the reaction CH3Cl* → CH3* + Cl* on Si-terminated ZrSi2(021) (axes c < a < b) by optB88-vdW//rev-vdW-DF2 (remark: not checked against measurements) → reaction energy with each species adsorbed separately -2.37 eV